crystal; space group; system; theory; result; expt.
PbInSb; P3m1; -; DFT (r2SCAN); "lattice constant a 4.433 Å; lattice constant c 5.482 Å; density 7.900 g/cm³; mean distance to the nearest neighbour 3.047 Å; mean distance from Pb to its 6 nearest neighbours 3.223 Å"; -
beryllium telluride; P42/mnm; at 1 GPa; DFT (r2SCAN); "lattice constant a 6.843 Å; lattice constant c 3.999 Å; density 4.846 g/cm³; mean distance to the nearest neighbour 2.416 Å; shortest distance from Te to its first shell of neighbours 2.416 Å; longest distance from Te to its first shell of neighbours 2.467 Å"; BeTe (zincblende, F-43m) at ambient pressure: density 5.09 g/cm³ (calculated (X-ray) density)
Pb5S3Te2; C2/m; -; DFT (r2SCAN); "lattice constant a 14.45 Å; lattice constant b 4.374 Å; lattice constant c 10.82 Å; density 7.739 g/cm³; mean distance to the nearest neighbour 2.997 Å; β of the conventional cell 119.4 °"; -
SnPb2CaTe4; P2/m; -; hybrid DFT (HSE06); "lattice constant a 7.911 Å; lattice constant b 4.557 Å; lattice constant c 7.914 Å; density 6.690 g/cm³; mean distance to the nearest neighbour 3.210 Å; β of the conventional cell 109.5 °"; -
TaNi4; I4/m; -; DFT (r2SCAN); "lattice constant a 5.749 Å; lattice constant c 3.546 Å; density 11.78 g/cm³; mean distance to the nearest neighbour 2.496 Å"; -
lead hafnium oxide; R3m; -1.5% biaxial strain in the (0001) plane; hybrid DFT (HSE06); "lattice constant a 5.744 Å; lattice constant c 7.334 Å; density 10.31 g/cm³; mean distance to the nearest neighbour 2.097 Å; shortest distance from Pb to its first shell of neighbours 2.441 Å; longest distance from Pb to its first shell of neighbours 2.441 Å"; -
Sr3Ba3As4P2; P-62m; -; DFT (r2SCAN); "lattice constant a 8.415 Å; lattice constant c 6.416 Å; density 4.374 g/cm³; mean distance to the nearest neighbour 2.821 Å"; -
21R-carborundum; -; +1.2% uniaxial strain along [1-100]; DFT (r2SCAN); "lattice constant a 3.105 Å; lattice constant c 52.82 Å; density 3.194 g/cm³; mean distance to the nearest neighbour 1.889 Å; shortest distance from Si to its first shell of neighbours 1.888 Å; longest distance from Si to its first shell of neighbours 1.900 Å"; "unstrained SiC (21R (ccchcch stacking), R3m): a = 3.073, c = 52.78 Å (hexagonal axes); unstrained SiC (α (6H), P63mc): density 3.2 g/cm³"